Simulation summary

When the aqueous cleavage of the Si-O bond of Si(OSi(OH)3)F2-OSi(OH)3 (a cluster model of SiO2) by H3PO4 (3 additional explicit H₂O, etchant at 1 mol L⁻¹, associative reaction path) is calculated with ωB97M-V/SMD//B3LYP-D4 (remark: this method missed its lab check), the electronic energy of the entrance-channel complex relative to the separated-reactant asymptote is -59.7 kJ/mol, the electronic energy of TS1 (Si–O bond formation) relative to the isolated reactants is -56.2 kJ/mol, the electronic energy of the intermediate adduct with respect to the isolated reactants is -63.1 kJ/mol, the E_elec of transition state TS2 (Si–O cleavage with 2-fold H transfer) relative to the sum of the isolated reactant energies is -11.4 kJ/mol and the electronic energy of the post-reactive complex measured from the reactants at infinite separation is -39.6 kJ/mol. When Si(OH)F-Si bond cleavage on model Si(100) (edge of a Si10 cage, H caps, etchant: OH⁻, solvent: water) (3 additional explicit H₂O, etchant at 1 mol L⁻¹, associative reaction path) is calculated with ωB97M-V/SMD//B3LYP-D4 (remark: this method missed its lab check), the electronic energy of the entrance-channel complex relative to the separated-reactant asymptote is -98.6 kJ/mol, the electronic energy of the first saddle point (Si–O bond making with H transfer) relative to the separated-reactant asymptote is -44.0 kJ/mol, the electronic energy ΔE of the first intermediate (an adduct) with the separated reactants as zero is -111.8 kJ/mol, the electronic energy of TS2 (Si–Si bond cleavage) relative to separated reactants is -99.1 kJ/mol, the electronic energy ΔE of intermediate 2 (after bond scission, with a new group bound to the centre) referenced to the free reactants is -118.4 kJ/mol and the E_elec(TS3, H transfer) − ΣE_elec(isolated reactants) is -91.2 kJ/mol. When the aqueous cleavage of the Si-O bond of SiH2(SiH3)-OH (a cluster model of silicon) by HF with H3O⁺ (3 more waters included explicitly, 1 mol dm⁻³ etchant with its components already associated, proceeds associatively) is calculated with ωB97M-V/SMD//B3LYP-D4 (remark: this method missed its lab check), the electronic energy of the entrance-channel complex relative to the separated-reactant asymptote is -33.5 kJ/mol, the ΔE_elec of TS1 (Si–F formation, 2 H transfers) vs. separated reactants is -11.3 kJ/mol, the electronic energy of the intermediate adduct with respect to the isolated reactants is -53.9 kJ/mol and the electronic energy of the post-reactive complex measured from the reactants at infinite separation is -58.5 kJ/mol. We ran ωB97M-V/SMD//B3LYP-D4 on the aqueous-phase hydrolysis of the Si-Ge linkage by water in the SiH(GeH3)(SiH3)-GeH3 cluster representing SiGe (pure water, 3 explicit water molecules added, via the associative pathway) (remark: this method missed its lab check) and found that its electronic energy of the entrance-channel complex relative to the separated-reactant asymptote is -23.3 kJ/mol, its ΔE_elec of TS1 (Si–O formation, 2 H transfers) vs. separated reactants is 71.9 kJ/mol, its electronic energy ΔE of the first intermediate (an adduct) with the separated reactants as zero is 70.4 kJ/mol, its electronic energy ΔE of intermediate 2 (after bond scission, with a new group bound to the centre) referenced to the free reactants is 67.9 kJ/mol, its TS3 electronic energy relative to the sum of the isolated reactant energies (2-fold H transfer) is 83.4 kJ/mol and its electronic energy of the post-reactive complex measured from the reactants at infinite separation is -59.1 kJ/mol. We ran ωB97M-V/SMD//B3LYP-D4 on Mo-O bond breaking by HBr(aq) in MoO3 modeled as a MoO2(OH)-OMoO2OH cluster (microsolvated by 3 additional H2O, c(preassociated etchant) = 1 mol/L, entering ligand first adds to the metal center) (remark: this method missed its lab check; includes the metal's uptake of water; the metal may hold too few waters; forms with a further bridge, which can be much lower, were left out) and found that its electronic energy of the entrance-channel complex relative to the separated-reactant asymptote is -60.7 kJ/mol, its electronic energy of TS1 (Mo–Br bond formation) relative to the isolated reactants is -44.0 kJ/mol, its Eel(intermediate) − Eel(separated reactants) with the bond intact and a new non-H2O ligand on the metal is -50.2 kJ/mol and its electronic energy of the post-reactive complex measured from the reactants at infinite separation is -30.7 kJ/mol. When the Si–N scission reaction between F⁻ and a water-solvated silicon nitride cluster (Si(NHSiH3)F2-NHSiH3) (3 additional explicit H₂O, etchant at 1 mol L⁻¹, associative reaction path) is calculated with ωB97M-V/SMD//B3LYP-D4 (remark: this method missed its lab check), the electronic energy of the entrance-channel complex relative to the separated-reactant asymptote is -37.1 kJ/mol, the electronic energy of the first saddle point (Si–O bond making with H transfer) relative to the separated-reactant asymptote is -24.0 kJ/mol, the electronic energy ΔE of the first intermediate (an adduct) with the separated reactants as zero is -58.2 kJ/mol, the electronic energy ΔE of the second TS (transfer of 2 H) measured from the separated reactants is -18.6 kJ/mol, the E_elec rel. to isolated reactants (2nd intermediate, adduct) is -74.6 kJ/mol and the ΔEel(TS3, Si–F formation) vs. separated reactants is -30.0 kJ/mol. We ran ωB97M-V/SMD//B3LYP-D4 on the reaction of H3O⁺(aq) with the GaSb model cluster Ga(OH)2(H2O)-SbH2 that hydrolyzes the Ga–Sb bond (hydrolytic pathway, 1 M etchant, 3 added explicit waters) (remark: this method missed its lab check; includes the metal's uptake of water; the metal may hold too few waters) and found that its electronic energy of the entrance-channel complex relative to the separated-reactant asymptote is -92.4 kJ/mol, its electronic energy of the first transition state relative to the separated reactants (3 H transfers) is 24.8 kJ/mol, its electronic energy of the intermediate relative to the separated reactants (with the bond whole and no new group other than water on the metal) is -25.2 kJ/mol, its electronic energy of the second transition state relative to the separated reactants (Ga-O forms and Ga-Sb breaks) is -14.4 kJ/mol and its electronic energy of the post-reactive complex measured from the reactants at infinite separation is -48.8 kJ/mol. We ran ωB97M-V/SMD//B3LYP-D4 on the reaction of H3O⁺(aq) with the Ta2O5 model cluster TaO(OH)2-OTaO(OH)2 that hydrolyzes the Ta–O bond (hydrolytic pathway, 1 M etchant, 3 added explicit waters) (remark: this method missed its lab check; includes the metal's uptake of water; the metal may hold too few waters; forms with a further bridge, which can be much lower, were left out) and found that its electronic energy of the entrance-channel complex relative to the separated-reactant asymptote is -158.1 kJ/mol, its transition-state electronic energy for Ta–O bond cleavage relative to separated reactants is -80.8 kJ/mol and its electronic energy of the post-reactive complex measured from the reactants at infinite separation is -83.1 kJ/mol. When acid hydrolysis of the B-O bond in BF2-OSi(OH)3 (a borosilicate glass cluster model) with H3O⁺ in aqueous solution (3 additional explicit H₂O, etchant at 1 mol L⁻¹, associative reaction path) is calculated with ωB97M-V/SMD//B3LYP-D4 (remark: this method missed its lab check; probably too high, as the hydronium must stay beside the bond), the electronic energy of the entrance-channel complex relative to the separated-reactant asymptote is -37.9 kJ/mol, the electronic energy of the first saddle point (B–O bond making with H transfer) relative to the separated-reactant asymptote is -30.6 kJ/mol, the electronic energy ΔE of the first intermediate (an adduct) with the separated reactants as zero is -83.9 kJ/mol, the electronic energy of TS2 (H transfer) relative to the separated reactants is -57.7 kJ/mol, the E_elec rel. to isolated reactants (2nd intermediate, adduct) is -60.1 kJ/mol and the electronic energy of the post-reactive complex measured from the reactants at infinite separation is -74.3 kJ/mol. We ran ωB97M-V/SMD//B3LYP-D4 on the aqueous-phase hydrolysis of the Zr-O linkage by water in the Zr(OH)2F-OZr(OH)3 cluster representing ZrO2 (extra explicit H2O: 3, medium: pure water, reaction: hydrolysis) (remark: this method missed its lab check; includes the metal's uptake of water; the metal may hold too few waters; forms with a further bridge, which can be much lower, were left out) and found that its electronic energy of the entrance-channel complex relative to the separated-reactant asymptote is -146.3 kJ/mol, its transition-state electronic energy for Zr–O bond cleavage relative to separated reactants is -92.5 kJ/mol and its electronic energy of the post-reactive complex measured from the reactants at infinite separation is -110.9 kJ/mol. When Ge-Ge bond cleavage by F⁻ in the germanium cluster model Ge(GeH3)(OH)2-GeH3 in water (with 3 extra water molecules treated explicitly, 1 mol L⁻¹ etchant, direct pathway involving no adduct) is calculated with ωB97M-V/SMD//B3LYP-D4 (remark: this method missed its lab check), the electronic energy of the entrance-channel complex relative to the separated-reactant asymptote is -51.5 kJ/mol, the electronic energy of the first transition state relative to the separated reactants (Ge-F forms and Ge-Ge breaks) is 37.6 kJ/mol, the Eel(INT, bond broken, new group on the center) − Eel(separated reactants) is 27.9 kJ/mol, the electronic energy of TS2 (H transfer) relative to the separated reactants is 62.5 kJ/mol and the electronic energy of the post-reactive complex measured from the reactants at infinite separation is -16.9 kJ/mol. When Ta-O scission by HOAc (aqueous, Ta2O5 modeled as the cluster TaO(OH)2-OTaO(OH)2) (extra explicit waters: 3, etchant: 1 M, path: new group binds to the metal first) is calculated with ωB97M-V/SMD//B3LYP-D4 (remark: this method missed its lab check; includes the metal's uptake of water; the metal may hold too few waters; forms with a further bridge, which can be much lower, were left out), the electronic energy of the entrance-channel complex relative to the separated-reactant asymptote is -133.0 kJ/mol, the electronic energy of TS1 (Ta–O bond formation) relative to the isolated reactants is -126.4 kJ/mol, the electronic energy of the first intermediate (bond intact, new non-water ligand on the metal) relative to the separated reactants is -170.6 kJ/mol, the electronic energy of TS2 (H transfer) relative to the separated reactants is -145.1 kJ/mol, the electronic energy of IM2 (uncleaved, with a new non-water group attached to the metal) relative to the sum of the isolated reactant energies is -161.2 kJ/mol and the electronic energy of TS3 (Ta-O bond cleavage) relative to the separated reactants is -96.7 kJ/mol. When the reaction of the silicon oxynitride model cluster Si(OSiH3)3-NHSiH3 with aqueous HF2⁻ to break the Si–N bond (3 additional explicit H₂O, etchant at 1 mol L⁻¹, associative reaction path) is calculated with ωB97M-V/SMD//B3LYP-D4 (remark: this method missed its lab check), the electronic energy of the entrance-channel complex relative to the separated-reactant asymptote is -37.7 kJ/mol, the electronic energy of TS1 (Si–F bond formation) relative to the isolated reactants is -33.2 kJ/mol, the electronic energy ΔE of the first intermediate (an adduct) with the separated reactants as zero is -53.8 kJ/mol, the electronic energy of TS2 (H transfer) relative to the separated reactants is -35.8 kJ/mol, the E_elec rel. to isolated reactants (2nd intermediate, adduct) is -74.1 kJ/mol and the electronic energy of TS3 (Si-N bond cleavage) relative to the separated reactants is -45.9 kJ/mol. We ran ωB97M-V/SMD//B3LYP-D4 on the aqueous cleavage of the Si-H bond of SiH(SiH3)2-H (a cluster model of silicon) by HF with H3O⁺ (adduct-free direct pathway, 1 M etchant as a preformed complex, 3 added explicit waters) (remark: this method missed its lab check) and found that its electronic energy of the entrance-channel complex relative to the separated-reactant asymptote is -20.5 kJ/mol, its electronic energy of the transition state relative to the separated reactants (Si-F forms, Si-H breaks and 3 H transfers) is 49.3 kJ/mol and its electronic energy of the post-reactive complex measured from the reactants at infinite separation is -62.0 kJ/mol. We ran ωB97M-V/SMD//B3LYP-D4 on the scission of the germanium–fluorine bond of the anion [GeF4-F]⁻ by aqueous OH⁻ (3 additional explicit H₂O, etchant at 1 mol L⁻¹, associative reaction path) (remark: this method missed its lab check; continuum solvation is poor at so high a charge) and found that its electronic energy of the entrance-channel complex relative to the separated-reactant asymptote is -23.2 kJ/mol, its electronic energy of the first saddle point (Ge–O bond making with H transfer) relative to the separated-reactant asymptote is -20.4 kJ/mol, its electronic energy of the intermediate adduct with respect to the isolated reactants is -153.1 kJ/mol, its TS2 electronic energy (Ge-F bond breaks, vs. free reactants) is -87.5 kJ/mol and its electronic energy of the post-reactive complex measured from the reactants at infinite separation is -124.5 kJ/mol. We ran ωB97M-V/SMD//B3LYP-D4 on the aqueous oxidation of the Ge-H bond of GeH(GeH3)2-H (a cluster model of germanium) by H2O2 (2 further explicit waters, etchant at 1 mol/L, one-step oxidation) (remark: this method missed its lab check) and found that its electronic energy of the entrance-channel complex relative to the separated-reactant asymptote is -24.8 kJ/mol and its electronic energy of the post-reactive complex measured from the reactants at infinite separation is -397.0 kJ/mol. We ran ωB97M-V/SMD//B3LYP-D4 on the reaction in which Br2 in water oxidizes the indium–antimony bond of the InSb model cluster InCl2(H2O)-SbH2 (single-step oxidation in 1 M etchant, 3 extra water molecules treated explicitly) (remark: this method missed its lab check; includes the metal's uptake of water; the metal may hold too few waters) and found that its electronic energy of the entrance-channel complex relative to the separated-reactant asymptote is -22.7 kJ/mol, its electronic energy of the transition state relative to the separated reactants (In-Br forms, Sb-Br forms, In-Sb breaks and Br-Br breaks) is -21.5 kJ/mol and its electronic energy of the post-reactive complex measured from the reactants at infinite separation is -297.7 kJ/mol. When the oxidation reaction between H2O2(aq) and the silicon-germanium bond of Si(OSiH3)2(GeH3)-GeH3 (cluster representation of SiGe with its native oxide on top) (3 additional explicit water molecules, 1 M etchant, stepwise oxidation) is calculated with ωB97M-V/SMD//B3LYP-D4 (remark: this method missed its lab check), the electronic energy of the entrance-channel complex relative to the separated-reactant asymptote is -31.1 kJ/mol, the electronic energy of the first saddle point (Si–O bond making with H transfer) relative to the separated-reactant asymptote is 7.7 kJ/mol, the electronic energy of the intermediate adduct with respect to the isolated reactants is 4.9 kJ/mol, the electronic energy of the second transition state relative to the separated reactants (Ge-O forms, Si-Ge breaks, O-O breaks and 2 H transfers) is 32.7 kJ/mol and the electronic energy of the post-reactive complex measured from the reactants at infinite separation is -513.9 kJ/mol. When rupture of the Si–O linkage of Si(OSiH3)3-OH (a molecular model of SiO2) on attack by HF together with CH3COOH in water (3 more waters included explicitly, 1 mol dm⁻³ etchant with its components already associated, proceeds associatively) is calculated with ωB97M-V/SMD//B3LYP-D4 (remark: this method missed its lab check), the electronic energy of the entrance-channel complex relative to the separated-reactant asymptote is -41.2 kJ/mol, the electronic energy of the first saddle point (Si–F bond making with H transfer) relative to the separated-reactant asymptote is -28.3 kJ/mol, the electronic energy ΔE of the first intermediate (an adduct) with the separated reactants as zero is -40.8 kJ/mol, the electronic energy of TS2 (H transfer) relative to the separated reactants is -32.3 kJ/mol, the E_elec rel. to isolated reactants (2nd intermediate, adduct) is -53.4 kJ/mol and the electronic energy of TS3 (Si-O bond cleavage) relative to the separated reactants is -44.9 kJ/mol. We ran ωB97M-V/SMD//B3LYP-D4 on neutral Si–N hydrolysis of Si(NH2)F2-NHSiH3 (Si3N4 cluster model) in water (pure water, 3 explicit water molecules added, via the associative pathway) (remark: this method missed its lab check) and found that its electronic energy of the entrance-channel complex relative to the separated-reactant asymptote is -24.4 kJ/mol, its electronic energy of TS1 (Si–O bond formation) relative to the isolated reactants is -17.4 kJ/mol, its electronic energy ΔE of the first intermediate (an adduct) with the separated reactants as zero is -34.1 kJ/mol, its electronic energy of TS2 (H transfer) relative to the separated reactants is -15.4 kJ/mol, its E_elec rel. to isolated reactants (2nd intermediate, adduct) is -30.1 kJ/mol and its TS3 electronic energy relative to the sum of the isolated reactant energies (2-fold H transfer) is -25.2 kJ/mol. When Si–O bond cleavage in Si(OH)3-OSi(OH)3 (a cluster model of SiO2) by F⁻ in aqueous solution (2 additional explicit H₂O, etchant at 1 mol L⁻¹, associative reaction path) is calculated with ωB97M-V/SMD//B3LYP-D4 (remark: this method missed its lab check), the electronic energy of the entrance-channel complex relative to the separated-reactant asymptote is -93.9 kJ/mol, the electronic energy of TS1 (Si–F bond formation) relative to the isolated reactants is -63.1 kJ/mol, the electronic energy of the intermediate adduct with respect to the isolated reactants is -87.0 kJ/mol, the TS2 electronic energy (Si-O bond breaks, vs. free reactants) is -41.5 kJ/mol and the electronic energy of the post-reactive complex measured from the reactants at infinite separation is -63.1 kJ/mol. We ran ωB97M-V/SMD//B3LYP-D4 on the aqueous cleavage of the Si-O bond of Si(CH3)2(CH2OC(O)(C(CH3)(=CH2)))-OCH2CH3 by acid hydrolysis with H3O⁺ (3 additional explicit H₂O, etchant at 1 mol L⁻¹, associative reaction path) (remark: this method missed its lab check) and found that its electronic energy of the entrance-channel complex relative to the separated-reactant asymptote is -53.9 kJ/mol, its electronic energy of the first saddle point (Si–O bond making with H transfer) relative to the separated-reactant asymptote is -11.1 kJ/mol, its electronic energy of the intermediate adduct with respect to the isolated reactants is -27.7 kJ/mol, its electronic energy of TS2 (Si-O bond cleavage and H transfer) relative to the separated reactants is 3.2 kJ/mol and its electronic energy of the post-reactive complex measured from the reactants at infinite separation is -54.2 kJ/mol. When HF-assisted hydrolysis of the B-O bond in B(OH)2-OSi(OH)3 (a borosilicate glass cluster model) in aqueous solution (3 additional explicit H₂O, etchant at 1 mol L⁻¹, associative reaction path) is calculated with ωB97M-V/SMD//B3LYP-D4 (remark: this method missed its lab check), the electronic energy of the entrance-channel complex relative to the separated-reactant asymptote is -47.9 kJ/mol, the electronic energy of TS1 (B–O bond formation) relative to the isolated reactants is -23.0 kJ/mol, the electronic energy of the intermediate adduct with respect to the isolated reactants is -34.3 kJ/mol, the E_elec of transition state TS2 (B–O cleavage with 3-fold H transfer) relative to the sum of the isolated reactant energies is -0.1 kJ/mol and the electronic energy of the post-reactive complex measured from the reactants at infinite separation is -47.1 kJ/mol. When the aqueous cleavage of the B-O bond of B(OH)F-OSi(OH)3 (a cluster model of borosilicate glass) by water (helped by H3PO4) (3 further explicit waters, etchant at 1 mol/L, associative path) is calculated with ωB97M-V/SMD//B3LYP-D4 (remark: this method missed its lab check), the electronic energy of the entrance-channel complex relative to the separated-reactant asymptote is -54.7 kJ/mol, the electronic energy of TS1 (B–O bond formation) relative to the isolated reactants is -47.2 kJ/mol, the electronic energy ΔE of the first intermediate (an adduct) with the separated reactants as zero is -67.9 kJ/mol, the electronic energy of TS2 (H transfer) relative to the separated reactants is -63.8 kJ/mol, the E_elec rel. to isolated reactants (2nd intermediate, adduct) is -63.5 kJ/mol and the TS3 electronic energy referenced to the free reactants (B-O bond-breaking and H-transfer step) is -28.8 kJ/mol.